First-principles data

With r2SCAN meta-GGA, we obtain for AgAl7Ca2 (space group P4mm, #99) an energy of formation of -0.28 eV per atom.